Computed values

ordered YSc₀.₅In₀.₅N₂ (space group R3m), +0.5% biaxial strain in the (11-20) plane; PET-OMat-S (machine-learned potential); strain-induced change in total energy 0.658 meV/atom; ⟨σ∥⟩ (tension positive) 1.611 GPa
GaYInScN₄ (space group P2/m); WC; cell volume per atom 12.2 Å³ per atom
Sn₂CGe (space group P3m1); PET-OMat-S (machine-learned potential); enthalpy of formation 0.53 eV atom⁻¹
WMo3S3Se5 (space group P3m1), +0.8% biaxial strain in the (0001) plane; GLLB-SC; electron band mass 0.71 m0
NbSnTiSe₆ (space group Cm); PBE; DOS within ~0.2 eV of EF 0.340 states/eV per atom
rock-salt PbTe (space group Fm3̄m), +1.6% biaxial strain in the (111) plane; HSE06; calculated direct gap Eg,dir 1.003 eV; vs experiment: unstrained PbTe (rocksalt, Fm-3m): smallest direct gap = 0.32 eV (300 K, direct)
lonsdaleite (C) (space group P63/mmc); MACE-MPA-0 (machine-learned potential); bulk modulus B0 413 GPa; vs experiment: C (diamond, Fd-3m): bulk modulus = 446 GPa
LuYAl2O6 (space group R32), at 3 GPa; r²SCAN; calculated energy gap 5.92 eV